Computed values

chlorine-functionalized SiO$_2$(101) in the α-cristobalite phase with 4.9 Cl per nm², reaction Mo(CO)6 → Mo(CO)5* + CO, 10 Pa gas pressure, 1.63 nm² cell
functional: transition-state theory on ωB97M-V//r2SCAN+rVV10
remark: r2SCAN+rVV10 missed its lab check on sticking probabilities
log10 of the site-normalized net reaction rate in s⁻¹ at 150 °C, with competing channels neglected: -10.1
log10 of the site-normalized net reaction rate in s⁻¹ at 250 °C, with competing channels neglected: -8.0
log10 of the site-normalized net reaction rate in s⁻¹ at 350 °C, with competing channels neglected: -6.5
log10 of the site-normalized net reaction rate in s⁻¹ at 450 °C, with competing channels neglected: -5.4